Calculated properties

[SOGGA] Ga8Ni6Mg in R-3: density of states within about 0.4 eV of the Fermi energy = 0.329 states/eV per atom
[HISS] Sc3C2Sb in P63/mmc, neutral V_Sc (6-fold site), 36-atom host supercell (remark: doubtful: the average over energy may be far from the value at the Fermi level itself, and can even change the other way): density of states within about 0.4 eV of the Fermi energy = 0.399 states/eV per atom
[GW (G₀W₀@r2SCAN)] Zn3Mg3S4Se2 in Cm, Sb_Se (next to 2 Mg and 2 Zn), 1 out of 6: calculated maximum gap around the Fermi energy = 1.480 eV, calculated HOMO-LUMO energy gap ΔEHL = 1.480 eV
[vdW-DF3-opt2] InPdCa2 in P4/mmm, neutral Ca_Pd, 32-atom host supercell: density of states within about 0.4 eV of the Fermi energy = 0.586 states/eV per atom
[r2SCAN] ordered CrW0.5Mo0.5C2 in Pmm2, Co_Cr (site 2 of 2), 1 out of 8: density of states within about 0.4 eV of the Fermi energy = 0.321 states/eV per atom
[r2SCAN] InPtSr(10-10) surface in P-62m, d_slab = 19.7 Å: surface energy per unit area = 0.82 J m⁻²
[optPBE-vdW] SiSbTe3 in R-3 (remark: without LO-TO splitting): ω_max(Γ) = 472 cm⁻¹
[PBEsol] In10N2AsP3Sb4 in Pm: density = 5.639 g/cc, average nearest-neighbor distance = 2.508 Å, a = 7.286 Å, b-axis length = 4.213 Å, c-axis length = 17.73 Å, β (conventional cell) = 97.83 °
[PBEsol] In2ScNaCl6 in R3, Cd_In (site 2 of 2), 1 out of 8: substitution energy = 1.17 eV
[r2SCAN] YFeGe2 in R-3m, (11-20) surface, 4.0 Å film (remark: not the ground state): vacuum work function = 4.28 eV
[SOGGA] VZr4Hf3N8 in R-3m: density of states within about 0.4 eV of the Fermi energy = 0.331 states/eV per atom, spin polarization near EF = 2.29 %, maximum site-projected spin moment = 1.444 Bohr magnetons
[PBEsol] IrPd2Sn4 in R-3m: volume per atom = 20.6 Å^3/atom
[N12-SX] BaMgAsF in P4/nmm, (100) surface, 10.9 Å film: calculated lowest direct bandgap = 2.001 eV
[mBEEF] Al3Ti2Hf2 in Cmmm, neutral Al_Ti, 28-atom host supercell: density of states within about 0.4 eV of the Fermi energy = 0.611 states/eV per atom
[r2SCAN+SOC] CuAuSrSi2(100) surface in I-4m2, d_slab = 6.4 Å: vacuum work function = 3.85 eV
[LDA] YFeCrSi2 in I-4m2, (100) surface, 7.7 Å film: net spin moment = 0.57 μB/atom
[r2SCAN] HfCo2CSi in Cmcm, neutral Hf_Co, 30-atom host supercell: maximum change in position of a host atom = 0.274 Å
[r2SCAN] V2TiN in P4/nmm: density of states within about 0.4 eV of the Fermi energy = 0.766 states/eV per atom
[SG4] In5NAs3Sb in R3m, (11-20) surface, 4.2 Å film (remark: doubtful: it includes the strain energy of another functional's geometry): surface energy per unit area = 0.28 J m⁻²
[PBEsol] Al4CuAg2(010) surface in Imm2, d_slab = 5.8 Å (remark: doubtful: the cell's symmetry or starting geometry may have kept it from a lower structure): surface energy per unit area = 1.21 J m⁻²
[MS1] Hf2MoPd in P4/mmm, (110) surface, 9.3 Å film: density of states within about 0.2 eV of the Fermi energy = 0.984 states/eV per atom
[HSE06] Hf4Cu4Ge2Si2BiSb3 in Fmm2 (remark: doubtful: it includes the strain energy of another functional's geometry): enthalpy of formation = -0.35 eV per atom
[HSE06+D3(BJ)] RuI3 in P63/mcm, neutral I_i, 24-atom host supercell (remark: doubtful: the cells may differ in a second way, such as a distortion that only some of them made, so their differences needn't come from the stated change): density of states within about 0.4 eV of the Fermi energy = 0.229 states/eV per atom
[r2SCAN] Zn2CuAg in I-4m2, neutral Cu_Ag, 36-atom supercell, elemental reference states: ΔEf = -0.17 eV
[r2SCAN] Cu2MgSiTe4 in I-42m, Ge_Si, 1 out of 4: substitution energy = 0.05 eV
[LDA] In5AsSb4 in Cm, neutral Sb vacancy (site 2 of 2), 30-atom cell, from the pure elements (remark: doubtful: it includes the strain energy of another functional's geometry): ΔEf = 2.72 eV
[PBEsol+DMFT] TiCuAl4 in I4/mmm: largest long-lived d-shell local moment in the paramagnetic state = 0.389 Bohr magnetons, max. d-shell μ_inst = 1.701 Bohr magnetons
[HSE12s] TaSrF7(010) surface in P21/m, d_slab = 3.6 Å: calculated VBM–CBM gap = 8.68 eV
[PBEsol] InCu2Ag2 in R-3m: bulk modulus B0 = 102 GPa
[LDA] V2MgO4 in I41/amd, Au_V, 1 out of 8 (remark: doubtful: it includes the strain energy of another functional's geometry): substitution energy = 5.94 eV
[PBEsol] ullmannite NiSbS, Ge_Sb, 1 out of 8: density of states within about 0.4 eV of the Fermi energy = 0.453 states/eV per atom
[HSE06] ordered In0.5Ga0.25Al0.25As in P-4m2, neutral V_Ga, 32-atom host supercell: calculated maximum gap around the Fermi energy = 0.868 eV, calculated HOMO-LUMO energy gap ΔEHL = 0.000 eV